Calculated properties

[HSE06 ΔSCF on r2SCAN geometries] IGZO in No. 10, antimony substituting for gallium (Sb_{Ga}), Ga and Zn ordered in rows, charge +2, atom: Zn with 5 O at 1.93 to 2.46 Å, 3.3 Å from the defect (remark: such values missed their lab check, which had only other elements): core-level Zn 2p binding-energy shift (relative to the perfect crystal) = 1.04 eV